First-principles data

Calculations on CsRbGeF4 (space group #62) with r2SCAN+rVV10 yield a magnetic moment per atom of 0.00 Bohr magnetons per atom.
Calculations on indium tin tantalum oxide (InSn2Ta3O10) (space group #123) with r2SCAN meta-GGA yield a magnetic moment per atom of 0.00 Bohr magnetons per atom.
With r2SCAN meta-GGA, we obtain for LuAgSeS (space group #109) a magnetic moment per atom of 0.00 Bohr magnetons per atom.
Calculations on lithium iridium gallium silicide (Li5Ir2GaSi2) (space group #166) with r2SCAN meta-GGA yield a magnetic moment per atom of 0.00 Bohr magnetons per atom.
With DFT (PBEsol), we obtain for titanium cobalt phosphide (TiCo2P6) (space group #14) a magnetic moment per atom of 0.00 Bohr magnetons per atom.
With r2SCAN meta-GGA, we obtain for potassium platinum phosphide (KPt3P4) (space group #191) a magnetic moment per atom of 0.00 Bohr magnetons per atom.
Calculations on intermetallic RhPt2Bi3 (space group #156) with r2SCAN+D4 yield a magnetic moment per atom of 0.00 Bohr magnetons per atom.
Calculations on intermetallic Y2TcRu2Al (space group #12) with DFT (PBEsol) yield a magnetic moment per atom of 0.00 Bohr magnetons per atom.
With r2SCAN meta-GGA, we obtain for SrTh2N2H4 (space group #139) a magnetic moment per atom of 0.00 Bohr magnetons per atom.
Calculations on ScIrAl2 (space group Fm-3m) with DFT (PBE) yield a magnetic moment per atom of 0.00 Bohr magnetons per atom.
With r2SCAN meta-GGA, we obtain for intermetallic Re2Al (space group #139) a magnetic moment per atom of 0.00 Bohr magnetons per atom.
Calculations on RbPS2 (space group #74) with HSE06+D3 yield a magnetic moment per atom of 0.00 Bohr magnetons per atom.
With r2SCAN meta-GGA, we obtain for rubidium sodium phosphide (RbNaP3) (space group #69) a magnetic moment per atom of 0.00 Bohr magnetons per atom.
With r2SCAN+D4, we obtain for MoO2Br2 (space group Cc) a magnetic moment per atom of 0.00 Bohr magnetons per atom.
With r2SCAN meta-GGA, we obtain for WB2O6 (space group #8) a magnetic moment per atom of 0.00 Bohr magnetons per atom.
With DFT (PBEsol), we obtain for Li4Ni5Al9 (space group P-3m1) a magnetic moment per atom of 0.00 Bohr magnetons per atom.
Calculations on ThPaB4C2 (space group Pmm2) with DFT (PBEsol) yield a magnetic moment per atom of 0.00 Bohr magnetons per atom.
Calculations on AuTeI (space group #14) with r2SCAN+rVV10 yield a magnetic moment per atom of 0.00 Bohr magnetons per atom.
Calculations on intermetallic Mg2HgGa (space group #225) with DFT (PBEsol) yield a magnetic moment per atom of 0.00 Bohr magnetons per atom.
Calculations on Cs2PbB2O5 (space group C2) with r2SCAN meta-GGA yield a magnetic moment per atom of 0.00 Bohr magnetons per atom.
Calculations on rubidium strontium tungsten oxide (Rb2Sr2W3O12) (space group #148) with r2SCAN meta-GGA yield a magnetic moment per atom of 0.00 Bohr magnetons per atom.
With r2SCAN+rVV10, we obtain for potassium copper antimonide (K3Cu3Sb2) (space group #217) a magnetic moment per atom of 0.00 Bohr magnetons per atom.
Calculations on Th2(CN2)N2 (space group #64) with r2SCAN meta-GGA yield a magnetic moment per atom of 0.00 Bohr magnetons per atom.
Calculations on intermetallic HfCdBi (space group #129) with r2SCAN meta-GGA yield a magnetic moment per atom of 0.00 Bohr magnetons per atom.
Calculations on Ba2UO4Se2 (space group #12) with r2SCAN meta-GGA (remark: the magnetic order is undecided) yield a magnetic moment per atom of 0.00 Bohr magnetons per atom.
With DFT (PBEsol), we obtain for intermetallic LuPt (space group #63) a magnetic moment per atom of 0.00 Bohr magnetons per atom.
With r2SCAN meta-GGA, we obtain for rubidium fluoride (RbF3) (space group #166) a magnetic moment per atom of 0.00 Bohr magnetons per atom.
Calculations on La4PoO4Se (space group #123) with r2SCAN+rVV10 yield a magnetic moment per atom of 0.00 Bohr magnetons per atom.
With r2SCAN meta-GGA, we obtain for lanthanum yttrium aluminum carbide (La2YAlC) (space group #123) a magnetic moment per atom of 0.00 Bohr magnetons per atom.
Calculations on gadolinium cobalt nickel boride (Gd3Co7Ni2B6) (space group #65) with r2SCAN meta-GGA (remark: the magnetic order is undecided) yield a magnetic moment per atom of 1.11 Bohr magnetons per atom.
With r2SCAN+rVV10, we obtain for YBr3(ClO2)2 (space group #13) a magnetic moment per atom of 0.00 Bohr magnetons per atom.
Calculations on NaHTe (space group #160) with r2SCAN meta-GGA yield a magnetic moment per atom of 0.00 Bohr magnetons per atom.